Crystal & Space group & System & Method & Result \\
\hline
tetragonal Sr2AgCuO4 & No. 123 & hole transport & HSE06 with spin–orbit coupling & thermoelectric power (TEP) at 900 K with doping of 1e+18 per cubic centimetre 38 uV/K; thermoelectric power (TEP) at 900 K with doping of 1e+19 per cubic centimetre 38 uV/K; thermoelectric power (TEP) at 900 K with doping of 1e+20 per cubic centimetre 39 uV/K; thermoelectric power (TEP) at 900 K with doping of 1e+21 per cubic centimetre 40 uV/K \\
RbNa5Be8O11 & P-1 & at 300 K & r2SCAN meta-GGA & force from third-order IFCs as % of that from second-order IFCs at classical thermal displacements 16; % of heat-carrying phonon scattering from 4ph processes 17; percentage contribution of tunneling to thermal conductivity 55 \\